Computed values

| compound | space group | case | method | remark | result |
|---|---|---|---|---|---|
| the gas-phase dissociative ionization e⁻ + Cu(NH2) → Cu⁺ + NH2 + 2 e⁻ | - | - | ωB97M-V//ωB97X-D3(BJ) | not checked against measurements | Eth (thermochemical, 0 K) 10.27 eV |
| metal-insulator-metal stack of amorphous HfO2 and amorphous SiO2 with TiN(001) electrodes (oxygen excess of 1.7 nm⁻²) | - | O atom (bonded to 2 Si at 1.60 to 1.63 Å with an angle of 156°; 2.5 Å from the defect's centre; 4.5 Å into the amorphous SiO2 from the electrode's outer plane) at F on O's site (2.1 Å into the amorphous SiO2 from the electrode's outer plane) in a stack | PBEsol ΔSCF on r2SCAN geometries | atoms' shifts narrowly missed their lab check; one small model of the interface | O 1s binding energy shift with respect to the same atom without the defect 0.65 eV; initial-state part of the defect-induced O 1s BE shift (same atom, with vs. without the defect) 0.47 eV; core-hole screening contribution to the O 1s shift with respect to the same atom in the absence of the defect 0.18 eV |
| amorphous In-Ga-O with In:Ga = 1:1 | - | In atom (neighbours O at 2.12, 2.15, 2.18, 2.20, 2.26 and 2.34 Å; nearest metal Ga at 3.05 Å; 4.8 Å from the defect) at an O vacancy (charge +1; the missing O was bonded to 1 In and 2 Ga; nearest metals Ga at 1.7 Å, Ga at 1.8 Å, In at 2.5 Å, In at 3.5 Å and In at 3.8 Å) | HSE06 on r2SCAN geometries | a learned potential made the glass; this form is never the stable one in HSE06 | s-projected atomic spin population (PAW sphere) 0.002 electrons; p component of the local spin magnetization in the PAW sphere 0.001 electrons; atomic d spin population ρd within the PAW radius 0.001 electrons |
| the aqueous cleavage of the Si-C bond of Si(OH)F2-CH2SiH3 (a cluster model of SiC or SiCO) by F⁻ | - | 3 further explicit waters, etchant at 1 mol/L, associative path | PBE0-D3(BJ)/SMD//B3LYP-D4 | this method missed its lab check | G_rel of the reactant complex (RC) at 25 °C, with the infinitely separated reactants set to zero 8.6 kJ mol⁻¹; activation free energy from the separated reactants to the first transition state (Si–F bond formation) at 25 °C 29.2 kJ mol⁻¹; ΔGIM relative to the sum of the isolated reactants (adduct intermediate, T = 25 °C) 7.0 kJ mol⁻¹; Gibbs energy of the second transition state relative to the separated reactants (Si-O forms, Si-C breaks and H transfer, 25 °C) 138.8 kJ/mol; Gibbs energy ΔG of the post-reactive complex relative to the reactants at infinite separation (25 °C) -75.8 kJ mol⁻¹ |
| gaseous GaH(NH2)2 | - | name: diamidohydridogallium | B2GP-PLYP-D3(BJ)//ωB97X-D3(BJ) | - | vertical ionization energy 9.09 eV |
| Ni monomer on bare ZrN(100) | - | unreacted with the surface | RPBE | the same calculation in r2SCAN+rVV10 missed its lab check | adatom binding energy Eb, free-atom reference (positive = bound) 2.74 eV |
| SiO2 on the polar planes of SiC (4H polytype, model 3) | - | Si atom (bonded to 3 C at 2.00 to 2.02 Å; 0.0 Å from the defect's centre; 0.4 Å into the 4H-SiC from the interface at the Si face (0001) of 4H-SiC) at a Si dangling bond (backed by three C) (charge -1; 0.4 Å into the 4H-SiC from the interface at the Si face (0001) of 4H-SiC) in a stack | PBEsol ΔSCF on HSE06 geometries | atoms' shifts narrowly missed their lab check; one small model of the interface; the frozen core made Si's shifts 12% too large in test molecules | ΔEB(Si 2p) relative to the mean EB inside the 4H-SiC without the defect -1.96 eV; initial-state Si 2p CLS vs. the mean line of the defect-free 4H-SiC interior -1.87 eV; total minus initial-state Si 2p core-level shift, both referenced to the mean line inside defect-free 4H-SiC -0.09 eV |
| one Cr atom on free-standing pristine monolayer 1T-ZrS2 | - | where it lands | r2SCAN+rVV10 | this method missed its lab check | out-of-plane distance from the center plane of the sheet 2.28 Å |
| gas-phase dissociative ionization e⁻ + In(MeCp)Me → InMe⁺ + MeCp + 2 e⁻ | - | - | PBE0-D3(BJ)//ωB97X-D3(BJ) | not checked against measurements | Eth (thermochemical, 0 K) 8.41 eV |
| reaction Co(iPr-amd)* + H* → Co* + HiPr-amd* on Si-terminated CoSi2(111) | - | HiPr-amd: N,N'-diisopropylacetamidine, iPr-amd: N,N'-diisopropylacetamidinate | RPBE//rev-vdW-DF2 | the saddle is only one stage's, and another may be higher; DFT didn't follow the whole path | activation barrier from reactants adsorbed at infinite separation 1.04 eV |
| amorphous In-Ga-Zn-O (In:Ga:Zn = 1:3:6) | - | H atom (neighbours Ga at 1.56 Å (which has 3 O), Zn at 2.08 Å (4 O); nearest O at 2.40 and 2.63 Å) at interstitial H (charge -1; as H on metal; nearest metals Ga at 1.6 Å, Zn at 2.1 Å, In at 2.7 Å, Zn at 3.2 Å and Ga at 3.3 Å) | LAK on r2SCAN geometries | such values missed their lab check, which had only other elements; a learned potential made the glass; usually not the lowest form at this charge; includes a lasting rearrangement of the glass | C_Q(²H) 0.078 MHz; quadrupolar asymmetry parameter ηQ 0.12 |
| gaseous TiCl | - | name: titanium monochloride | B2GP-PLYP-D3(BJ)//ωB97X-D3(BJ) | not checked against measurements | adiabatic IP 6.96 eV; vertical EA 1.06 eV; EA_ad 1.13 eV; negative-ion vertical detachment energy 1.18 eV |
| InGaZnO4 with an amorphous structure | - | O atom (bonded to 2 Ga and 2 Zn at 1.87 to 2.06 Å), defect-free, melt-quenched sample 8 | r2SCAN with semicore states | such values missed their lab check; a learned potential made the glass; the sign means little, as η is near 1 | ¹⁷O C_Q -2.61 MHz |
| Rh3Nb | #194 | r²SCAN geometry | LAK + Boltzmann transport with a constant relaxation time | the same calculation in r2SCAN missed its lab check on Hall coefficients for a constant mean free path; may not be converged | ordinary RH at 295 K (H ∥ a, low-field limit, negative if electron-like) 2.40 ×10⁻¹⁰ m³/C; 295 K low-field ordinary Hall coefficient (B along c, electrons negative, holes positive) 4.69 ×10⁻¹⁰ m³/C; direction-averaged ordinary low-field Hall coefficient RH at 295 K (negative for electrons) 3.16 ×10⁻¹⁰ m³/C |
| gaseous BHF2 | - | name: difluoroborane | ωB97X-D3(BJ) | - | harmonic vibrational frequency of mode 1 of 6 (ascending order) 535 cm⁻¹; harmonic vibrational frequency of mode 2 of 6 (ascending order) 928 cm⁻¹; harmonic vibrational frequency of mode 3 of 6 (ascending order) 1093 cm⁻¹; harmonic vibrational frequency of mode 4 of 6 (ascending order) 1176 cm⁻¹; harmonic vibrational frequency of mode 5 of 6 (ascending order) 1428 cm⁻¹; harmonic vibrational frequency of mode 6 of 6 (ascending order) 2705 cm⁻¹ |
| methylated amorphous SiO2 as a model for SiOCH, with 2.8 Si–CH3 nm⁻² and 1.4 OH nm⁻² | - | tricarbonyl(1,3-cyclohexadiene)ruthenium adsorbed on a full inhibitor layer of bis(dimethylamino)dimethylsilane (bound by SiMe2(NMe2)2 + H* → SiC4H12N* + C2H7N; 0.7 per nm²), 1.45 nm² surface unit cell | ωB97M-V//r2SCAN+rVV10 | not checked against measurements; one patch of a glass that a learned potential made; the slab may have a lower form | adsorption energy for molecular (undissociated) adsorption, negative if favorable -0.70 eV |
| Si dangling bond (backed by two Si and one O) with added SH near the interface of HfO2/SiO2 on Si(001) | - | 0.6 Å into the silicon from its upper (001) interface with SiO2 (interface 1) | HISS | one site in one model; the site was built around H, so may be tight; a lower structure may be missing; not checked against measurements | passivation reaction energy (negative if exothermic) exchanging atoms with orthorhombic S8 and H2 molecules (Fermi level at mid-gap of Si) -1.61 eV; ΔE_rxn for passivation (H2S in, 1/2 H2 out, EF at Si midgap, neg. = exothermic) -1.11 eV |
| capacitor at V = 0 (film: wurtzite AlN (0001), both electrodes: TaC (111) with Ta termination) | - | 8-cation-layer monodomain film, abrupt interfaces, NaCl-type TaC strained to match | PBEsol in Quantum ESPRESSO on r2SCAN+rVV10 geometries | not checked against measurements | out-of-plane electric field in the film (negative when opposite to the polarization) -4.5 MV/cm |
| fluorinated α-Al2O3(1-102), with 8.2 terminal F and 8.2 bridging F per nm² | - | etch step *AlF3 + *O + HF(g) + HF(g) → *AlF3-F + *O-H + HF(g) (HF splitting its H-F bond over AlF3 and O, with a second HF as the proton's relay), surface unit cell of 1.22 nm² | r2SCAN+rVV10 | the surface is metastable, as it has a lower form | new aluminum–fluorine bond length in the product 1.82 Å; new oxygen–hydrogen bond length in the product 1.00 Å |
| rhombohedral BaTiO3 | R3m | La on Ti's site | DD-RSH-CAM | less sure for a partly filled d or f shell; a lower state may be missing; a charge may not be stable; the carriers may be the host's own; this method missed its lab check | (+/0) defect level above the top of the valence band 0.10 eV; donor ionization energy (+/0) 5.21 eV |
| Si–K pair (neutral atoms, isolated) | - | lowest electronic state found, classical scattering, repulsive part of the potential, vs. center-of-mass energy | scalar-relativistic Hartree-Fock | not checked against measurements | σm at 100 eV 3.48 Å²; σm at 300 eV 1.85 Å²; σm at 1000 eV 0.785 Å²; σm at 3000 eV 0.335 Å² |
| the gas-phase dissociative ionization e⁻ + AlCl(NH2) → AlCl⁺ + NH2 + 2 e⁻ | - | - | B2GP-PLYP-D3(BJ)//ωB97X-D3(BJ) | not checked against measurements | Eth (thermochemical, 0 K) 11.63 eV |
| wurtzite Al0.67Sc0.33N containing 16.7 at.% lanthanum relative to total cations | - | (0001) film, in-plane biaxial strain -3%, a single quasi-random Al24Sc16La8N48 configuration | DFT-LDA | not checked against measurements | longitudinal acoustic velocity along c (open circuit) 7.56 km s⁻¹ |
| bare Ru(0001) versus methylated amorphous SiO2 (SiOCH model) with 2.8 Si-CH3 per nm² and 1.4 OH per nm² | - | initial uptake of (2,4-dimethylpentadienyl)(ethylcyclopentadienyl)ruthenium after the inhibitor (dimethylamino)trimethylsilane (100 Pa; a layer with a one-molecule gap in each cell wherever it stays, which leaves SiOCH with none), gas-phase precursor at a pressure of 10 Pa | transition-state theory on rev-vdW-DF2//r2SCAN+rVV10 (no better than guessing on published processes) | this method missed its lab check on sticking probabilities; first steps on ideal surfaces, not a film's selectivity; one patch of a glass that a learned potential made; the limits are for a further step that takes 1 s or no time; the slab may have a lower form; this approach missed its lab check on selectivity; uptake on Ru(0001) may be too high; uptake on SiOCH may be too low | lower bound on log10 of the ratio of uptake rates, Ru(0001) to SiOCH, at 150 °C 11.8; orders of magnitude by which uptake on Ru(0001) is faster than on SiOCH at 150 °C, upper limit 13.3 |
| polar orthorhombic (Pca21) Hf0.5Zr0.5O2 with Sc on 6.25% of the cation sites and compensating vacancies on 1.56% of the O sites | - | (111) film at +2% biaxial strain, one quasi-random Hf15Zr15Sc2O63 cell, uniform polarization reversal through the tetragonal structure | r2SCAN+rVV10 | - | average displacement of the anions with respect to the cations 0.498 Å; effective anion charge averaged over the switching path -1.95 e |
| Ru(0001), with a quarter layer of O in hcp hollows (2×2) | - | Cl atom (in Cl4Mo; bonded to Mo, and to Ru of the surface; one of 3 alike) of reacted MoCl5 (split into Cl4Mo (on Ru) and Cl (on Ru)), coverage 0.99 per nm² | PBEsol ΔSCF on r2SCAN+rVV10 geometries | its lab check passed, but had no case like this; other products may be lower | Cl 2p3/2 core-level binding energy (CLBE, Fermi-level reference, aligned to one measured peak) 198.62 eV |
| a stack of amorphous La2O3 on amorphous SiO2 | - | interface 2 | TASK | one small model of the interface; the same calculation in HSE06 missed its lab check | valence band discontinuity, Ev of amorphous La2O3 minus Ev of amorphous SiO2 2.23 eV; conduction band offset (CBO) of amorphous SiO2 relative to amorphous La2O3, positive if the SiO2 CBM is higher 1.41 eV |
| Nb:ZrO2, monoclinic P21/c, with Nb on 12.5% and compensating vacancies on 3.12% of the cation sites | - | fully relaxed Zr27Nb4O64 supercell, one special quasi-random structure | DFT-LDA | not checked against measurements | direction-averaged optical permittivity 5.45 |
| the second transition state in the aqueous cleavage of the Si-C bond of Si(OH)3-CH2NH2 (a cluster model of a low-k film, as made or after a plasma) by acid hydrolysis with H3O⁺ | - | 3 further explicit waters, etchant at 1 mol/L, associative path; at this point: Si-C breaks and 2 H transfers | B3LYP-D4/C-PCM | - | length of the Si–C bond to the leaving group 2.767 Å; abs(ν_imag) 369 cm⁻¹ |
| bare (110) face of molybdenum | - | bis(tert-butylimido)bis(dimethylamido)molybdenum adsorbed on a full inhibitor layer of ethanol (bound by EtOH → C2H5O* + ½ H2; 5.9 per nm²), 1.54 nm² surface unit cell | r2SCAN+rVV10 | not checked against measurements | adsorption energy for molecular (undissociated) adsorption, negative if favorable -0.77 eV |
| silicon (001) (clean, 2x1 reconstruction) | - | band of the bend of SiH bonded to two Si and Sn (the lower in wavenumber of 2 such; one mode per cell) at the reacting site after the step SiH4(g) → SiH3* + H* (at the two atoms of one dimer (bare Si and bare Sn)), 2.4 nm² supercell | r2SCAN+rVV10 | not checked against measurements; this method's intensities are noisy on Si and Ge, and weak ones by twofold or more; the product may have lower forms | infrared intensity I⊥ (per cell, field perpendicular to the surface plane) 0.1 km/mol |
| gas-phase reaction Mo2O2Cl6 → 2 MoOCl3 | - | - | ωB97M-V//PBE0-D3(BJ) | not checked against measurements; a ground state's spin is unsure | ΔH_298 of dissociation 112.3 kJ mol⁻¹ |